Computed values

At the HSE06 level, In₅Bi₃ in I4/mcm (structure optimized with r2SCAN) (remark: without dispersion, so weakly bound layers or chains may lie too far apart) shows a ballistic conductance per unit area across the (001) plane of 0.331 ×10¹⁵ S/m², a ballistic conductance per unit area across the (100) plane of 0.424 ×10¹⁵ S/m², a ballistic conductance per unit area across the (110) plane of 0.406 ×10¹⁵ S/m², a ballistic conductance per unit area across the (101) plane of 0.404 ×10¹⁵ S/m² and a ballistic conductance per unit area across the (111) plane of 0.404 ×10¹⁵ S/m².
According to HSE06, Nb₂B₃ in Cmcm (remark: not checked against measurements) has a ballistic conductance per unit area across the (001) plane of 0.797 ×10¹⁵ S/m², a ballistic conductance per unit area across the (100) plane of 0.707 ×10¹⁵ S/m², a ballistic conductance per unit area across the (010) plane of 0.549 ×10¹⁵ S/m², a ballistic conductance per unit area across the (110) plane of 0.704 ×10¹⁵ S/m², a ballistic conductance per unit area across the (101) plane of 0.726 ×10¹⁵ S/m² and a ballistic conductance per unit area across the (011) plane of 0.794 ×10¹⁵ S/m².